First-principles data

DFT-r2SCAN gives the In$_{Al}$ defect in B3 AlP (1 out of 16) (remark: doubtful: it includes the strain energy of another functional's geometry) an energy of substitution of 0.84 eV.
DFT (LDA) predicts that the Si$_{N}$ defect (next to 1 In, 2 Sc and 3 Y) in ordered YSc$_{0.5}$In$_{0.5}$N$_2$ [#119] (1 out of 16) (remark: doubtful: it includes the strain energy of another functional's geometry) has an energy of substitution of 6.07 eV.
DFT-PBEsol predicts that the Se$_{C}$ defect (next to 2 Ta and 4 W) in tantalum tungsten carbide (TaW$_3$C$_4$) [#25] (1 out of 16) has an energy of substitution of 2.01 eV.
DFT-PBEsol predicts that the Pd$_{Cu}$ defect in Cu [#225] (1 out of 27) has an energy of substitution of -0.44 eV.
PET-OMat-S (machine-learned potential) gives the B$_{C}$ defect in Nb$_2$AlC MAX phase [#194] (1 out of 8) an energy of substitution of 0.32 eV.
r²SCAN+D3(BJ)-ATM gives O substituting for N (site 1 of 2) in Hf3CN2 [C2/c] (1 in 12) (remark: doubtful: it includes the strain energy of another functional's geometry) an energy of substitution of -1.20 eV.
MACE-MPA-0+D3(BJ) (machine-learned potential) predicts that the Si$_{In}$ defect in ordered Sc$_{0.25}$In$_{0.25}$Al$_{0.5}$N [#82] (doped at 1 in 4, biaxially strained by -1% in the (001) plane) has an energy of substitution of -2.09 eV.
PET-OMAD-S (machine-learned potential) gives Bi substituting for Pb (site 1 of 3) in PbSnSe2 [P1] (1 in 6) an energy of substitution of 0.56 eV.
optB88-vdW gives the K$_{Cs}$ defect in Cs-Hg compound CsHg$_2$ [#227] (1 out of 8) (remark: doubtful: it includes the strain energy of another functional's geometry) an energy of substitution of 0.00 eV.
DFT-PBE gives the Hf$_{Ti}$ defect in Ge$_2$TiSnO$_6$ [#160] (1 out of 4) (remark: doubtful) an energy of substitution of -1.58 eV.
MACE-MPA-0 (machine-learned potential) predicts that the Zn$_{Au}$ defect in sodium gold fluoride (NaAuF$_4$) [#140] (1 out of 4) has an energy of substitution of -2.31 eV.
DFT-r2SCAN gives the Bi$_{Sn}$ defect (next to 2 C and 2 Ge) in SnSi$_2$CGe$_2$ [#1] (1 out of 6) an energy of substitution of 0.18 eV.
BLYP predicts that the S$_{N}$ defect (next to 1 Al and 4 Sc) in scandium aluminum nitride (ScAl$_2$N$_3$) [#164] (1 out of 18) (remark: doubtful: it includes the strain energy of another functional's geometry) has an energy of substitution of 3.75 eV.
DFT-PBEsol predicts that Nb substituting for Cr in CrCo2Si [Fm-3m] (1 in 8) has an energy of substitution of -0.19 eV.
DFT-PBEsol predicts that the S$_{Cl}$ defect in CsKHCl [#99] (1 out of 8) has an energy of substitution of 2.95 eV.
DFT-r2SCAN gives the Hf$_{Ta}$ defect in trirutile-type MgTa$_2$O$_6$ (1 out of 8) (remark: doubtful: it includes the strain energy of another functional's geometry) an energy of substitution of 0.63 eV.